DFT results

red lead (space group Pbam), Ru$_\text{Pb}$ defect (site 2 of 2), 1 in 12 by PBEsol -> calculated largest gap near E$_{F}$ 0.434 eV, calculated HOMO-LUMO energy gap ΔE$_{HL}$ 0.434 eV [measured: undoped Pb3O4 (red lead, P42/mbc): band gap 2.25 eV]
RhCo2Pt, (100) film, about 7 Å thick, with Al for the outermost Co by HSE06 -> electronic density of states near the Fermi level (within about 0.2 eV) 0.400 states/eV per atom, spin polarization ratio near the Fermi energy -7.01 %, maximum spin magnetic moment on a single atom 2.305 μ_B
CaScTiPt$_{2}$ (space group I$\bar{4}$m2), Nb$_\text{Sc}$ defect, 1 in 5 by PBEsol -> energy of substitution 1.21 eV
CaAlSiH (11$\bar{2}$0) surface (space group P3m1), 4.1 Å film by r2SCAN+rVV10 -> ionization potential 4.06 eV
Nb5Mo3 (space group P4/mmm), neutral Mo vacancy (site 2 of 2), 32-atom cell by PBEsol -> electronic density of states near the Fermi level (within about 0.4 eV) 0.870 states/eV per atom
TiPd$_{2}$Au$_{4}$ (space group C2/m) by r2SCAN -> unit-cell parameter a 9.167 angstrom, cell length b 3.921 angstrom, c-axis length 6.423 angstrom
pyrochlore lutetium stannate, Ca$_\text{Lu}$ defect, 1 in 8 by r2SCAN+D3(BJ)-ATM (remark: doubtful: it includes the strain energy of another functional's geometry) -> energy of substitution 3.77 eV
Zn3AlGa4 (space group R-3m) by r2SCAN -> electronic density of states near the Fermi level (within about 0.4 eV) 0.320 states/eV per atom
Ti$_{3}$GaC (space group Cmmm), Ga$_\text{i}^{0}$ defect, 30-atom cell by HISS (remark: doubtful: the average over energy may be far from the value at the Fermi level itself, and can even change the other way) -> electronic density of states near the Fermi level (within about 0.4 eV) 0.399 states/eV per atom
cinnabar (mercury sulfide) (space group P3$_{2}$21), Pd$_\text{Hg}$ defect, 1 in 12 by r2SCAN+rVV10 -> energy of substitution 0.74 eV
Ca$_{2}$MgCu$_{3}$As$_{4}$ (space group P$\bar{4}$m2), Zn$_\text{Cu}$ defect (4-fold site), 1 in 12 by r2SCAN+rVV10 -> electronic density of states near the Fermi level (within about 0.4 eV) 0.119 states/eV per atom
NaYTl$_{2}$Cl$_{6}$ (space group R$\bar{3}$) by PBEsol -> m$_{e}$* 0.65 mₑ